Computed values

According to r²SCAN, Ca2Pt3Ge (space group R-3m) has a density of electronic states at ε_F of 0.45 per eV per atom.

At the r²SCAN level, monoclinic La3Rh4Al2 (space group No. 12) shows a C_abs/V of a small sphere in water (400–700 nm) of 15 μm²/μm³ and a C_abs/V of a small sphere in water (700–1350 nm) of 5.6 μm²/μm³.

At the r2SCAN+rVV10 level, orthorhombic Ca2MgBi2 (space group No. 36) shows an average QTAIM atomic volume of Ca of 16.1 Å^3, an average QTAIM atomic volume of Mg of 8.2 Å^3 and an average QTAIM atomic volume of Bi of 57.3 Å^3.

At the r2SCAN + spin-orbit coupling level, monoclinic Sr2CaWO6 (space group No. 12) shows a valence-band spin-splitting energy of 0.00 meV, a linear-in-k valence-band spin-splitting parameter of 0.00 eV Å, a spin-orbit-induced spin splitting in the conduction band of 0.00 meV and a coefficient α of the linear-in-k spin splitting in the conduction band of 0.00 eV Å.

According to r²SCAN, monoclinic Mg2CuGa2 (space group No. 12) has an unscreened intraband plasma energy of 6.38 eV, an unscreened plasma energy (minimum over polarisation directions) of 5.67 eV, a lowest plasmon energy of 13.46 eV, a −ε′/ε″ (633 nm) of 0.40, a percentage of solar radiation absorbed by an opaque slab of 29 % and a VLT (10 nm film) of 19 %.

At the r2SCAN+rVV10 level, trigonal RbLiPaBr6 (space group No. 163) shows an occupation n_4p per Rb atom of 6.0, a barycentre of the filled part of the Rb 4p band referenced to the valence band edge E_v of -11.15 eV, an occupation n_6d per Pa atom of 2.2, an occupation n_5f per Pa atom of 1.8, a barycentre of the filled part of the Pa 5f band referenced to the valence band edge E_v of -1.30 eV and an occupation n_4p per Br atom of 5.4.

According to r²SCAN, Ca3In3Ga (space group C2/m) has a product of resistivity and electron mean free path along the least favourable axis of 74.4 ×10⁻¹⁶ Ω m².

At the r²SCAN level, Fe2TiGa (space group Fm-3m) shows a magnetisation μ_0M of 0.81 T and a DOS spin polarization at E_F of -67 %.

At the r2SCAN+rVV10 level, tetragonal SrUP2S8 (space group No. 135) shows an average volume per atom of 24.2 Å³/atom.

According to r²SCAN, ScCmO3 (space group Pnma) has a ΔE to next VB (same spin) of 0.00 eV.

At the r²SCAN level, hexagonal Na3Ca3AlP4 (space group No. 186) shows a m* of holes parallel to the (001) plane of 1.4 m0 and a c-axis hole mass m_h,c of 0.28 m0.

According to r²SCAN, KCa(NH2)3 (space group P21/c) has a m_e* at 7° from the ab-plane normal of 0.44 m0, an effective electron mass in the b direction of 0.52 m0 and an effective mass of electrons at an angle of 7° to the crystallographic a axis of 0.53 m0.

According to r2SCAN shifted to the HSE06 gap, cubic SnTe3O8 (space group No. 206) has a long-wavelength index of refraction of 2.05, an electronic dielectric constant of 4.20, a real refractive index (589 nm) of 2.10, a ν_d of 27, a photon energy at which the direct absorption coefficient reaches 1 μm⁻¹ of 4.79 eV and a calculated absorption onset relative to the band gap of 0.14 eV.

At the r²SCAN level, orthorhombic Y2BiTeO8 (space group No. 65) shows a R at λ = 450 nm of 12 %, a R at λ = 550 nm of 13 %, a R at λ = 633 nm of 11 % and a R at λ = 650 nm of 11 %.

At the r²SCAN level, tetragonal FeIrCuZn (space group No. 119) shows a magnetization M of 0.00 μB/atom.

According to r²SCAN, tetragonal MnPd9Sb2 (space group No. 123) has an average volume per atom of 15.8 Å³/atom.

At the r2SCAN+rVV10 level, orthorhombic RbAgPu2Se4 (space group No. 63) shows an average volume per atom of 28.4 Å³/atom.

At the r2SCAN+rVV10 level, monoclinic C7H8N2O (space group No. 15) shows a Bader partial charge averaged over C sites of 0.41 e, a Bader partial charge averaged over H sites of 0.13 e, a Bader partial charge averaged over O sites of -1.25 e and a Bader partial charge averaged over N sites of -1.35 e.

At the r2SCAN+rVV10 level, triclinic C16H12MnN2O4 (space group No. 2) shows a bulk modulus of 28 GPa.

According to r²SCAN, rhombohedral BaBiO3 (space group No. 146) has a calculated E_g^dir (with SOC) of 2.06 eV.

At the r2SCAN shifted to the HSE06 gap + spin-orbit coupling level, monoclinic Rb2Sc2ZrTe6 (space group No. 12) shows a calculated absorption onset relative to the band gap of 0.50 eV, a photon energy at which the direct absorption coefficient reaches 10 μm⁻¹ of 1.77 eV, an α_direct at λ = 589 nm of 23 per μm and a η_max of an ideal 0.5 μm thick solar cell (direct transitions only) of 15.4 %.

According to r2SCAN+U, Mg2VO4 (space group I41/amd) has a first-order pressure coefficient of the electronic gap of 0.8 meV/GPa, a calculated volumetric deformation potential of the energy gap of -0.14 eV, a calculated derivative of the smallest direct gap with respect to ln V of -0.21 eV, a d ln M/d ln V of 0.23 and a bulk modulus under hydrostatic loading of 169 GPa.

According to r2SCAN+rVV10, monoclinic K2TiSb2Se6 (space group No. 12) has an average QTAIM atomic volume of K of 22.2 Å^3, an average QTAIM atomic volume of Ti of 10.1 Å^3, an average QTAIM atomic volume of Sb of 21.5 Å^3 and an average QTAIM atomic volume of Se of 35.4 Å^3.

According to HSE06, tetragonal BaSbSe2F (space group No. 129) has a calculated band gap of 0.31 eV.